First-principles data

Ga on Sn's site in rutile SnO2 (P42/mnm) (charge -1, no free-carrier scattering, 1e20 defects/cm³) was studied in r2SCAN + T-matrix and Boltzmann transport (remark: this method missed its lab check on dopants that give free carriers), where its average inverse relaxation time for phonon-defect scattering at 1.5 THz (mass term only) equals 0.13 ns⁻¹, its average inverse relaxation time for phonon-defect scattering at 2 THz (mass term only) equals 0.46 ns⁻¹, its average inverse relaxation time for phonon-defect scattering at 3 THz (mass term only) equals 3.2 ns⁻¹, its average inverse relaxation time for phonon-defect scattering at 4 THz (mass term only) equals 17 ns⁻¹, its average inverse relaxation time for phonon-defect scattering at 6 THz (mass term only) equals 30 ns⁻¹ and its average inverse relaxation time for phonon-defect scattering at 8 THz (mass term only) equals 24 ns⁻¹.
An In atom (bonded to 6 O; 2.44 Å from the defect) at an O vacancy holding two H (charge +2; as one H on metal and a hydroxyl; the missing O was bonded to 2 In and 1 Zn; nearest metals In at 2.1 Å, Zn at 2.1 Å, In at 2.2 Å, Ga at 2.9 Å and Zn at 3.4 Å) in amorphous InGaZnO<sub>4</sub> cooled from the melt at 3 K/ps was studied in r²SCAN (remark: not checked against measurements; a learned potential made the glass; without the cell's charged background, about 0.2 eV higher per unit of positive charge; with the core hole its sign may differ), where its initial-state In 1s core-level binding energy shift relative to the In average in the defect-free film equals 0.04 eV and its initial-state chemical shift of the In 1s XPS binding energy from the same atom's defect-free value equals 0.40 eV.
Within a mean-field microkinetic model on RPBE//rev-vdW-DF2 (worse than guessing on published processes), thermal ALD of Ru on Ru(10-15) from alternating pulses of (η5-C5H5)Ru(CO)2(C2H5) and NH<sub>3</sub> (doses: 10 Pa for 2 s then 100 Pa for 10 s, with 5 s purges) (remark: this model missed its lab check; every site acts as a step edge in the model; the precursor already loosens a ligand as it lands; the model has no sink for the precursor's carbon, so any that stays limits growth; no sign that the precursor is stable) is found to have a highest temperature of the ALD window, scanned from 50 to 400 °C of 400 °C.
the reaction CoCp(CO)2(g) + 2 SiH3CH3(g) → CoSi2(s) + C2H4(g) + 5/2 C2H2(g) + 2 CO(g) + 4 H2(g) was studied in RPBE//rev-vdW-DF2 (remark: this method missed its lab check, putting depositions too far uphill), where its electronic contribution to the reaction energy equals 6.85 eV, its ΔG<sub>rxn</sub> (200 °C, each gas at 1 bar) equals 2.11 eV, its ΔG<sub>rxn</sub> (300 °C, each gas at 1 bar) equals 1.25 eV and its ΔG<sub>rxn</sub> (400 °C, each gas at 1 bar) equals 0.39 eV.
Within LC-ωPBE-D3(BJ)/SMD//B3LYP-D4 with no outer waters, the aqueous conversion of [Sr(C5H7O2)(H2O)6]⁺ (dodecahedral, singlet, ligand bound by 2 carbonyl O) to [Sr(C5H7O2)(H2O)7]⁺ (tricapped trigonal prismatic, singlet, ligand bound by 2 carbonyl O) (balanced by liquid water; ligand, in any protonation state: acetylacetonate) (remark: not checked against measurements) is found to have a ΔG° at 25 °C of 15.1 kJ/mol.
hydroxylated monoclinic ZrO<sub>2</sub>(001) (7.5 bridging OH per nm²) with adsorbed H<sub>2</sub>O (intact molecule, surface coverage 0.93 nm^-2) was studied in ωB97M-V//r2SCAN+rVV10 (remark: not checked against measurements), where its binding energy to the surface (negative if bound) equals -0.91 eV.
The etch step *Hf + *NH2 + HBr(g) → *Hf-Br + NH3(g) (HBr turning NH2 into NH3) on aminated monoclinic HfO<sub>2</sub>(001) surface carrying 3.8 μ-NH<sub>2</sub> and 3.8 μ-OH groups per nm² (cell area 1.06 nm²) was studied in r2SCAN+rVV10 (remark: not checked against measurements; a better way to the gas may need less; no saddle was found; the surface is metastable, as it has a lower form), where its largest cumulative energy rise from any state to a later one on the reaction and desorption pathway equals 1.24 eV.
Ir_3 on Si(111) terminated with 1 ML CH<sub>3</sub>, counted as one CH<sub>3</sub> per top Si atom (most stable configuration found, no reaction with the surface) was studied in rev-vdW-DF2 (remark: the same calculation in r2SCAN+rVV10 missed its lab check; may include a change of the surface itself; an atom lies within the surface; includes the cost of raising sunken adatoms to the surface; rests on an intact structure that is metastable against reacting with the surface), where its energy per atom to break the cluster up completely into isolated adatoms on the surface equals -0.45 eV and its single-atom removal energy, referenced to an isolated adatom on the surface equals 0.88 eV.
the La-Ni-Sn compound LaNiSn (Pnma) (structure optimized with r2SCAN, axes chosen so that a > c > b) was studied in r2SCAN + Boltzmann transport with a constant mean free path (remark: not checked against measurements), where its transverse ordinary magnetoresistance Δρ/ρ<sub>0</sub> (three-axis mean, B × mean free path = 100 T·nm) equals 2.3 %, its transverse ordinary magnetoresistance Δρ/ρ<sub>0</sub> (three-axis mean, B × mean free path = 1000 T·nm) equals 57 %, its longitudinal orbital MR ratio [ρ(B) − ρ(0)]/ρ(0) at Bℓ = 100 T nm, three-axis mean equals 1.4 % and its longitudinal orbital MR ratio [ρ(B) − ρ(0)]/ρ(0) at Bℓ = 1000 T nm, three-axis mean equals 27 %.
the osmium–lead neutral-atom pair in isolation (lowest state found, a positive value means Pb is the positive end of the dipole) was studied in scalar-relativistic r2SCAN, where its dipole moment at a separation of 1 Å equals 0.44 D, its dipole moment at a separation of 1.1 Å equals -0.44 D, its dipole moment at a separation of 1.2 Å equals -0.57 D, its dipole moment at a separation of 1.3 Å equals -0.24 D, its dipole moment at a separation of 1.4 Å equals 0.28 D and its dipole moment at a separation of 1.5 Å equals 0.90 D.
A C atom (in CO; bonded to O, and to 3 Mo of the surface) of reacted tricarbonyl(2,3-dimethylbutadiene)ruthenium (split into C8H10O2Ru (on Mo and O) and CO (on Mo)) on Mo(110)-(2×1)-O (θ = 1/2, 3-fold hollow sites) (surface coverage 0.89 nm⁻²) was studied in r2SCAN+rVV10 (remark: other products may be lower), where its d(C–O) equals 1.17 Å, its smallest r(C–Mo) to a substrate atom equals 2.00 Å, its d<sub>max</sub>(C–Mo) to the surface equals 2.65 Å and its z − z(top heavy atom of the adsorbate-free surface) equals 0.7 Å.
Within rev-vdW-DF2//r2SCAN+rVV10, the reaction 1/2 N2(g) → N(surface) on initially unpassivated copper (110) surface with nitrogen adsorbed to an areal density of 2.8 atoms/nm² (cell area 0.72 nm²) (remark: r2SCAN+rVV10 missed its lab check) is found to have an average reaction energy from zero to this coverage of 0.81 eV and an incremental reaction energy, averaged from 1.4 per nm² up to this coverage of 0.70 eV.
Within scalar-relativistic Hartree-Fock, the carbon–germanium neutral-atom pair in isolation (lowest-energy electronic solution found, vs. two non-interacting atoms) (remark: not checked against measurements) is found to have an interaction energy at a separation of 0.125 Å of 9197.6 eV, an interaction energy at a separation of 0.15 Å of 6632.3 eV, an interaction energy at a separation of 0.2 Å of 3761.9 eV, an interaction energy at a separation of 0.25 Å of 2347.5 eV, an interaction energy at a separation of 0.3 Å of 1582.4 eV and an interaction energy at a separation of 0.35 Å of 1119.8 eV.
Within r2SCAN+rVV10, P42/nmc tetragonal Hf<sub>0.5</sub>Zr<sub>0.5</sub>O<sub>2</sub> containing 6.25% germanium on the metal sites (epitaxial constraint: polar phase (001), biaxial strain +1%, orientation of lowest energy for this phase, 1 SQS, Hf<sub>15</sub>Zr<sub>15</sub>Ge<sub>2</sub>O<sub>64</sub>) (remark: the tetragonal cell is distorted, and is tetragonal only on average) is found to have an effective coordination number (ECN) of Ge of 4.0, a mean bond length at Ge sites of 1.784 Å, an effective coordination number (ECN) of Hf of 6.1, a mean bond length at Hf sites of 2.112 Å, an effective coordination number (ECN) of Zr of 6.4 and a mean bond length at Zr sites of 2.141 Å.
Within LAK on r2SCAN geometries, an O atom (bonded to 2 In and 2 Zn; 3.18 Å from the defect) at an O vacancy (charge 0; the missing O was bonded to 2 In and 1 Zn; nearest metals Zn at 1.6 Å, In at 1.9 Å, In at 2.3 Å, Zn at 2.7 Å and Zn at 3.1 Å) in amorphous In-Zn oxide (In:Zn = 1:3) (remark: such values missed their lab check; a learned potential made the glass; it may ionize in a larger cell; the sign means little, as η is near 1) is found to have a ¹⁷O NMR quadrupolar coupling parameter C_Q of 1.11 MHz.
gaseous CoF(CO)3 (name: tricarbonylfluorocobalt) was studied in ωB97M-V//ωB97X-D3(BJ) (remark: a ground state's spin is unsure), where its electronic energy difference (singlet minus triplet) equals 0.50 eV.